Simulation summary

According to r²SCAN, Mo_Ru substitution at the Σ3 (111)[11̄0] STGB in CsCl-type RuAl (1.62 solute atoms per nm²) has a nearest-neighbour Mo–Ru spacing (minimum) of 2.36 angstrom, a nearest-neighbour Mo–Al spacing (minimum) of 2.61 angstrom, a net Bader charge of the Mo solute atom of 0.06 e and an increase in normal expansion over the pure, solute-free grain boundary of 0.03 angstrom.